DFT results

Formula & Functional & Remark & Result \\
\hline
Zr-Al-Sc-O glass (cation ratio Zr:Al:Sc = 68:17:15) & r²SCAN with HSE06's shift & a learned potential made the glass & calculated optical band gap (Tauc) 5.14 eV; index of refraction (n) for 633 nm light 2.111 \\
amorphous Nb70Ge17Ti13 oxide & r²SCAN with HSE06's shift & a learned potential made the glass & calculated optical band gap (Tauc) 4.24 eV; index of refraction (n) for 633 nm light 2.091 \\
Se-As-Ge-S glass (19 at.% As, 17 at.% Ge and 5 at.% S, balance Se) & r²SCAN with HSE06's shift & a learned potential made the glass; this method failed a lab check: Tauc gap, between like materials & calculated optical band gap (Tauc) 1.75 eV \\
Ge-Hf-Ti-Bi-O glass (cation ratio Ge:Hf:Ti:Bi = 60:25:9:6) & r²SCAN with HSE06's shift & a learned potential made the glass & calculated optical band gap (Tauc) 4.60 eV; index of refraction (n) for 633 nm light 1.910 \\
amorphous Si83B17 oxynitride with 39% N & r²SCAN with HSE06's shift & a learned potential made the glass & calculated optical band gap (Tauc) 5.02 eV; index of refraction (n) for 633 nm light 1.666 \\
Hf-Sc-Y-Zr-O glass (cation ratio Hf:Sc:Y:Zr = 49:22:18:11) & r²SCAN with HSE06's shift & a learned potential made the glass & calculated optical band gap (Tauc) 5.45 eV; index of refraction (n) for 633 nm light 2.093 \\
Ge-Se-Te glass (38 at.% Se and 18 at.% Te, balance Ge) & r²SCAN with HSE06's shift & a learned potential made the glass; this method failed a lab check: Tauc gap, between like materials & calculated optical band gap (Tauc) 0.800 eV \\
La-Hf-Mg-Al-O glass (cation ratio La:Hf:Mg:Al = 62:19:13:6) & r²SCAN with HSE06's shift & a learned potential made the glass & calculated optical band gap (Tauc) 5.24 eV; index of refraction (n) for 633 nm light 2.023 \\
IWO glass (In:W = 84:16) & r²SCAN with HSE06's shift & a learned potential made the glass & calculated optical band gap (Tauc) 3.03 eV; index of refraction (n) for 633 nm light 2.116 \\
Se-Ge-As-Te glass (31 at.% Ge, 19 at.% As and 18 at.% Te, balance Se) & r²SCAN with HSE06's shift & a learned potential made the glass; this method failed a lab check: Tauc gap, between like materials & calculated optical band gap (Tauc) 0.883 eV \\
La-Ta-Te-O glass (cation ratio La:Ta:Te = 60:33:7) & r²SCAN with HSE06's shift & a learned potential made the glass & calculated optical band gap (Tauc) 4.68 eV; index of refraction (n) for 633 nm light 2.062 \\
Se-Sb-Ge glass (27 at.% Sb and 19 at.% Ge, balance Se) & r²SCAN with HSE06's shift & a learned potential made the glass; this method failed a lab check: Tauc gap, between like materials & calculated optical band gap (Tauc) 1.04 eV \\